Calculated properties

crystal & symmetry & method & energy of mixing from LaAsO4 and ScAsO4 in the I41/amd structure [meV/atom] \\
\hline
LaScAs2O8 & I-4m2 & PBEsol & 73.21 \\